{"formula": "MoSe2Te2W", "sg": "P3m1", "case": "-1% (0001) biaxial strain", "xc": "HSE06@PBE", "calculated Eg (direct) [eV]": 1.809}
{"formula": "SRO", "sg": "Imma", "case": "5 GPa", "measured": "SrRuO3 (orthorhombic) at ambient pressure: saturation moment per atom 0.28 μB (low temperature)", "xc": "GGA-PBE", "remark": "doubtful: the run may have ended in a false, metastable or unconverged electronic or spin state", "magnetic moment [μB/atom]": 0.00}